Ruddlesden–Popper NaO4PrTi, (001) slab, terminated by Na over O by r2SCAN meta-GGA => perpendicular relaxation of the outermost sodium atoms away from the slab's central plane -0.07 Å
Mg4STe3 (Pmn21, orthorhombic), point defect Mg_i by r2SCAN+rVV10 with HSE06 band edges (remark: further charges may be stable) => ZPL for capture of a valence-band hole (initial charge state +1) 2.20 eV, relaxation energy E_rel (hole capture, initial charge +1) 0.62 eV, average phonon energy for hole capture in charge state +1 25 meV, HR factor S, lower limit (h⁺ capture, charge state +1) 25.3, crossing-point barrier for nonradiative multiphonon hole capture by the center in charge state +1 1.01 eV, emission peak energy for radiative hole capture in charge state +1 1.58 eV
Eu3NbO6 (P21/c, monoclinic), (10-1) slab, terminated by O over O and O by r2SCAN meta-GGA => sphere-integrated magnetic moment of the topmost europium atoms 6.41 Bohr magnetons
MgN5O2P3Sr (P21/c, monoclinic), point defect H_i by r2SCAN with HSE06 band edges => (-/+) thermodynamic transition level above the valence band edge 3.14 eV, (-/+) thermodynamic transition level below the conduction band edge 2.48 eV
InPd2Pr2 (P4/mbm, tetragonal), (201) slab, terminated by Pd over Pr by r2SCAN meta-GGA => E_vac − EF 3.30 eV
anatase O2Ti (I41/amd, tetragonal), Mg_Ti–H_i by r2SCAN meta-GGA (remark: the host may rearrange around Mg_Ti–H_i(+1)) => association energy (positive = bound) for Mg_Ti⁰ + H_i⁺ -> (Mg_Ti-H_i)⁺ 0.29 eV
Na2CuP2O7 (C2/c), (001) surface, ending in half a plane of CuO2 over O by r2SCAN meta-GGA => perpendicular relaxation of the outermost copper atoms away from the slab's central plane -1.62 Å
AsNa2NbO6 (C2/c, monoclinic), (110) slab, terminated by 2 O over Na, from the bulk band edges by r2SCAN meta-GGA => electron affinity 3.58 eV
α-ThSi2-type Ge2La, (001) slab, terminated by Ge over La by r2SCAN meta-GGA => mean of the two principal surface stresses (tension positive) -1.1 N/m
BaHfN2 (P4/nmm, tetragonal), (100) slab, terminated by BaHfN2 over BaHfN2, from the bulk band edges by HSE06 hybrid DFT => electron affinity 0.98 eV
BaCo4O12Sr3 (P1, triclinic), (01-1) slab, terminated by 2 Sr over 2 O, from the bulk band edges by r2SCAN+U => ionization energy 4.82 eV
BaLa2Te4 (Cmcm, orthorhombic), (130) slab, terminated by BaTe over 2 Te by r2SCAN+rVV10 => computed energy gap at the surface 1.07 eV
B4C (Cm, monoclinic), point defect V_C, 2a site (0.2, 0, 0.99), most favorable growth conditions for the defect by r2SCAN with HSE06 band edges => defect formation energy with EF halfway between the VBM and CBM 0.71 eV
wurtzite GaN (P63mc, hexagonal), Ge_Ga–O_N by r2SCAN meta-GGA => association energy (positive = bound) for Ge_Ga⁺ + O_N⁺ -> (Ge_Ga-O_N)²⁺ -0.84 eV
IrO12Sc6 (R-3, rhombohedral), (10-11) slab, terminated by 2 O over Sc, from the bulk band edges by r2SCAN meta-GGA => ionization energy 6.52 eV
Br6Li2W (R-3, rhombohedral) by r2SCAN+U+rVV10 => layer exfoliation energy 12.8 meV/Å^2, per-atom exfoliation energy 54 meV per atom, depth of the monolayer valence band maximum below the vacuum level 6.92 eV